First-principles data

At the transition-state theory on optB88-vdW//r2SCAN+rVV10 level, the reaction O-H* + MoCl5 → O-MoCl4* + HCl on amorphous HfO₂ film surface with an areal OH density of 6.7/nm² (1.19 nm² supercell, gas pressure 10 Pa) (remark: r2SCAN+rVV10 missed its lab check on sticking probabilities; one patch of a glass that a learned potential made; other bonds change too; the saddle may be that of another motion; with estimated vibrations) shows a log10 of the reverse rate constant in s⁻¹ (250 °C) of 10.5.
According to transition-state theory on rev-vdW-DF2//r2SCAN+rVV10, the reaction Mo(NMe2)4 → C8H23MoN4* + H* (by C-H scission, on the surface's metal atoms; Mo(NMe2)4 = tetrakis(dimethylamido)molybdenum) on pristine TiN(100) (1.16 nm² supercell, gas pressure 10 Pa) (remark: this method missed its lab check on sticking probabilities; crowded by its periodic images; other bonds change too; the path was followed in a higher electronic state) has a log10 of the reverse rate constant in s⁻¹ (250 °C) of 6.9.
According to transition-state theory on r2SCAN+rVV10, the reaction MoCl5 → MoCl4* + Cl* at a full inhibitor layer of acetic acid (bound by AcOH → C2H3O2* + ½ H2; 7.4 per nm²), less one molecule per cell, on bare W(110) slab (1.48 nm² supercell, gas pressure 10 Pa) (remark: not checked against measurements; a product has no bond to the surface, and might desorb; each molecule is taken to wait as the bound ion; the inhibitors move aside, over an unknown barrier; with estimated vibrations) has a log10 of the reverse rate constant in s⁻¹ (400 °C) of 5.6.
At the transition-state theory on optB88-vdW//r2SCAN+rVV10 level, the reaction Hf(NMe2)4 → C8H23HfN4* + H* (by C-H scission; Hf(NMe2)4 = tetrakis(dimethylamido)hafnium) at a full inhibitor layer of butanal (bound by butanal → C4H7O* + ½ H2; 3.8 per nm²) on bare Ru(0001) slab (1.57 nm² supercell, gas pressure 10 Pa) (remark: not checked against measurements; a product has no bond to the surface, and might desorb; with estimated vibrations) shows a log10 of the reverse rate constant in s⁻¹ (250 °C) of 7.9.
According to transition-state theory on rev-vdW-DF2//r2SCAN+rVV10, the reaction MoCl5 → MoCl4* + Cl* at a full inhibitor layer of pyrrole (bound by pyrrole → C4H4N* + ½ H2; 4.6 per nm²) on bare Mo(110) slab (1.54 nm² supercell, gas pressure 10 Pa) (remark: not checked against measurements; each molecule is taken to wait as the bound ion; from a constrained structure, not a true saddle; the inhibitors move aside, over an unknown barrier; the top may be a constrained point on the way into the layer; with estimated vibrations) has a log10 of the reverse rate constant in s⁻¹ (400 °C) of 2.7.
According to transition-state theory on HSE06-D3(BJ)//r2SCAN+rVV10, the reaction O-H* + MoOCl4 → O-MoOCl3* + HCl at a full inhibitor layer of bis(dimethylamino)dimethylsilane (bound by SiMe2(NMe2)2 + H* → SiC4H12N* + C2H7N; 2.1 per nm²), less one molecule per cell, on amorphous SiO₂ film surface with an areal OH density of 4.1/nm² (1.45 nm² supercell, gas pressure 10 Pa) (remark: not checked against measurements; its electronic state is in doubt; one patch of a glass that a learned potential made; the reference layer relaxed to a lower form; the slab has a lower form; with estimated vibrations) has a log10 of the reverse rate constant in s⁻¹ (400 °C) of 8.4 and a log10 of the reaction probability per collision (400 °C) of -5.6.